First-principles data

| crystal | system | method | remark | result |
|---|---|---|---|---|
| α-aluminium oxide | zinc-carbon pair (Zn$_{\mathrm{Al}}$–C$_{\mathrm{Al}}$), charge +3, spin 3/2, about C3 symmetry, nucleus: Al with 6 O at 1.81 to 2.03 Å, 1.93 Å from the atom with the most spin, mean of 3 alike | HSE | a state with opposed spins is lower; the ground state is unsure | aluminum-27 nuclear quadrupole coupling eQV_zz/h 4.80 MHz; η 0.79; net spin within the atom's Voronoi cell -0.007 electrons; atomic s spin population ρ$_{s}$ (PAW sphere) -0.003 electrons; p-orbital spin population in the atom's PAW sphere -0.004 electrons; atomic d spin population ρ$_{d}$ (PAW sphere) -0.001 electrons |
| wurtzite aluminium nitride | vacancy-sulfur pair (Vac$_{\mathrm{Al}}$–S$_{\mathrm{N}}$), charge +1, spin 3/2, about Cs symmetry, nucleus: Al with 4 N at 1.88 to 1.90 Å, 1.9 Å from the atom with the most spin, mean of 2 alike | r²SCAN on HSE06 geometries | the ground state is unsure | aluminum-27 nuclear quadrupole coupling eQV_zz/h 4.26 MHz; net spin within the atom's Voronoi cell 0.001 electrons |